First-principles data

crystal, symmetry, system, method, remark, formation energy [eV]
Mg6InAl, P4/mmm, "neutral In-site vacancy, 32-atom host supercell, chemical potentials taken from the elemental phases", DFT-LDA, doubtful: it includes the strain energy of another functional's geometry, 1.32
Ru3CoAgAl5, Cm, "neutral Ru-site vacancy (next to 1 Ag, 7 Al, 2 Co and 4 Ru), 30-atom host supercell, chemical potentials taken from the elemental phases", r2SCAN+rVV10, doubtful: it includes the strain energy of another functional's geometry, 2.24
AuSbOS, P21, "neutral S-site vacancy (3-fold site), 32-atom host supercell, chemical potentials taken from the elemental phases", TM, doubtful: it includes the strain energy of another functional's geometry, 0.81
Ca2Rh4InSb3, P-4m2, "neutral Rh-site vacancy (site 2 of 3), 30-atom host supercell, chemical potentials taken from the elemental phases", MACE-MPA-0 (machine-learned potential), -, 1.00
Ti4RhPd, P4/mmm, "neutral Rh antisite on the Ti site (next to 4 Pd, 1 Rh and 9 Ti), 54-atom host supercell, chemical potentials taken from the elemental phases", MACE-MPA-0 (machine-learned potential), -, -0.27
In6GaAlN8, Pm, "neutral N-site vacancy (site 1 of 8), 32-atom host supercell, chemical potentials taken from the elemental phases", SCAN+rVV10, doubtful: it includes the strain energy of another functional's geometry, 2.61
YAuBi2, P4/mmm, "neutral Y vacancy, 32-atom cell, from the pure elements", r2SCAN+SOC, -, 1.86
VPdS2, P-6m2, "neutral Pd-site vacancy, 36-atom host supercell, chemical potentials taken from the elemental phases", HSE, doubtful: it includes the strain energy of another functional's geometry, 1.23
Hf3Zr3Ti2N8, Cm, "neutral Zr antisite on the Ti site (site 2 of 2), 48-atom host supercell, chemical potentials taken from the elemental phases", r²SCAN, -, -0.14
CuGeO3 (copper germanate), -, "neutral Cu-site vacancy in a sheet, 30-atom host supercell, chemical potentials taken from the elemental phases", GAM, not the ground state; doubtful: it includes the strain energy of another functional's geometry, 2.37
KFeSSe, P2, "neutral K-site vacancy (site 1 of 2), 48-atom host supercell, chemical potentials taken from the elemental phases", r2SCAN+rVV10, doubtful: it includes the strain energy of another functional's geometry, 3.51
Rb2PtBr2I4, I4/mmm, "neutral Br interstitial, 36-atom host supercell, chemical potentials taken from the elemental phases", r²SCAN, doubtful, 0.62
YB, R-3m, "neutral B-site vacancy, 28-atom supercell, B-rich conditions", AM05, doubtful: it includes the strain energy of another functional's geometry, 2.60
CaMg5Y4, P4/mmm, "neutral Y-site vacancy (8-fold site), 40-atom host supercell, chemical potentials taken from the elemental phases", HSE, doubtful: it includes the strain energy of another functional's geometry, 1.95
Sr2Rh3PtGa4, P-4m2, "neutral Pt antisite on the Ga site (site 2 of 3), 30-atom host supercell, chemical potentials taken from the elemental phases", r2SCAN+rVV10, -, 0.87
Ca2RhIn8, P4/mmm, "neutral Ca-site vacancy, 33-atom host supercell, chemical potentials taken from the elemental phases", DFT-LDA, doubtful: it includes the strain energy of another functional's geometry, 2.40
NaLaTi2O6 (sodium lanthanum titanate), R3, "neutral Ti antisite on the Na site, 40-atom host supercell, chemical potentials taken from the elemental phases", SevenNet-l3i5 (machine-learned potential), -, 0.03
Ca6RuO8, I4/mmm, "neutral O-site vacancy (5-fold site), 30-atom host supercell, chemical potentials taken from the elemental phases", r²SCAN, doubtful: the reference from which the result counts may be unsound, 4.67
La2YPt4Ga3, C222, "neutral Ga antisite on the Pt site (site 3 of 3), 30-atom host supercell, chemical potentials taken from the elemental phases", r²SCAN, doubtful: it includes the strain energy of another functional's geometry, 1.50
ScAlN2, P2/m, "neutral H at an interstitial site, 24-atom host supercell, chemical potentials taken from the elemental phases", r2SCAN-L, doubtful: it includes the strain energy of another functional's geometry, 2.12
Nb6MnRh, Pm-3, "neutral Rh-site vacancy, 32-atom host supercell, chemical potentials taken from the elemental phases", OFR2, doubtful: it includes the strain energy of another functional's geometry, 4.74
Sr3Ag8In3, C2/m, "neutral In-site vacancy (next to 4 Ag and 4 In), 28-atom host supercell, chemical potentials taken from the elemental phases", r2SCAN+SOC, doubtful: it includes the strain energy of another functional's geometry, 0.99
Nb4InGaB2, P-6m2, "neutral B-site vacancy, 32-atom host supercell, chemical potentials taken from the elemental phases", rev-vdW-DF2, doubtful: it includes the strain energy of another functional's geometry, 3.14
Nb4Pt, Fmmm, "neutral Pt antisite on the Nb site (next to 10 Nb and 4 Pt), 35-atom supercell, Nb-rich conditions", rev-vdW-DF2, doubtful: it includes the strain energy of another functional's geometry, 0.49
BaAg2InSe4, I-42m, "neutral Ba-site vacancy, 32-atom host supercell, chemical potentials taken from the elemental phases", optB88-vdW, doubtful: it includes the strain energy of another functional's geometry, 6.19
BaNbP2O8, C2/m, "neutral O-site vacancy (site 1 of 3), 36-atom host supercell, chemical potentials taken from the elemental phases", r²SCAN, -, 4.52
RhCu2Zn5, C2/m, "neutral Rh antisite on the Zn site (next to 4 Cu, 2 Rh and 6 Zn), 32-atom host supercell, chemical potentials taken from the elemental phases", HSE, doubtful: it includes the strain energy of another functional's geometry, -0.17
SrCu3O4, P4/mmm, "neutral O-site vacancy, 32-atom host supercell, chemical potentials taken from the elemental phases", MACE-MPA-0 (machine-learned potential), -, 2.35
Cr2Ni9Sn, P4/mmm, "neutral Sn antisite on the Ni site (site 1 of 4), 48-atom host supercell, chemical potentials taken from the elemental phases", r²SCAN, -, 2.49
Ti3TaRu3Co, P4mm, "neutral Ru antisite on the Co site, 32-atom host supercell, chemical potentials taken from the elemental phases", r²SCAN, -, -0.60
Ta3NbW2Ru2, Pmm2, "neutral Nb antisite on the W site, 32-atom host supercell, chemical potentials taken from the elemental phases", PET-OMat-S (machine-learned potential), -, 0.03
CaLaCuSSe2, Cmcm, "neutral S-site vacancy, 36-atom host supercell, chemical potentials taken from the elemental phases", r2SCAN+rVV10+SOC, doubtful: it includes the strain energy of another functional's geometry, 4.83